Simulation summary

Within optB88-vdW, Zr3CN2 (Immm) is found to have a density of states N(E) averaged over approximately E_F ± 0.2 eV of 0.294 states/eV per atom. Within r2SCAN meta-GGA, the (100) surface of AgCu2Al3 (C2) (4.5 Å film) (remark: doubtful: it includes the strain energy of another functional's geometry) is found to have a surface energy per unit area of 0.7 J/m2.